Calculated properties

BaPdZn2Ga (space group Imm2), at 2 GPa by PBEsol => softest optical mode frequency at q = 0 (negative if unstable) 35.45 cm^-1
Ir3Zn (space group #187) by r2SCAN => softest optical mode frequency at q = 0 (negative if unstable) 71.85 cm^-1
Ti2VAlC2 (space group #186) by PBEsol => softest optical mode frequency at q = 0 (negative if unstable) 81.97 cm^-1, e-ph resistivity at 300 K (I ∥ ab) 25.11 micro-ohm cm, phonon-limited resistivity along the c axis at 300 K 48.80 micro-ohm cm, electron-phonon coupling constant λ 0.193, electron mean free path at 300 K 8.447 nm
YAgSe2 (space group #12), (010) plane strained biaxially by +1%, remaining dimensions unchanged by PBEsol => softest optical mode frequency at q = 0 (negative if unstable) 51.66 cm^-1, mean electronic dielectric constant ε∞ 8.505, isotropically averaged refractive index n(λ → ∞) 2.916